Calculated properties

## hexagonal lanthanum(III) oxide (P-3m1, trigonal), Al–N complex (Al<sub>La</sub>–N<sub>O</sub>), Q = -1, O site with 4 nearest neighbours, C1 (near-Cs) symmetry
r2SCAN meta-GGA results
d(N–Al) at the defect: 1.863 Å
average distance between the defect Al atom and 3 neighboring O atoms: 1.825 Å
total spin magnetic moment: 0 μB